r2SCAN+rVV10 gives S substituting for O near the interface of amorphous Al2O3 on single-layer MoS2 (at a depth of 1.4 Å in amorphous Al2O3 from interface 1, 3-fold coordinated by Al) (remark: one site in one model; shallow levels aren't counted) a charge state stable throughout the bandgap of single-layer MoS2 of 0.00 e. r2SCAN+rVV10 gives V_O near the a-HfO2/1L-MoS2 interface (at a depth of 5.0 Å in amorphous HfO2 from interface 2, 3-fold coordinated by Hf) (remark: one site in one model; shallow levels aren't counted; the defect moves or rebonds away from this site; a lower structure may be missing) a charge state stable throughout the bandgap of single-layer MoS2 of 2 e.